DFT results

Crystal  Symmetry  System  Functional  Formation energy [eV]
Li$_{2}$Si$_{2}$O$_{5}$  Pbcn, no. 60  neutral vacancy on the silicon sublattice, silicon chemical potential at its upper limit  r2SCAN meta-GGA  13.8